crystal	space group	method	density of states within about 0.2 eV of the Fermi level [states/eV per atom]
Br2 Cu2 Se1	Pmmm, no. 47	PBEsol+D3(BJ)	0.800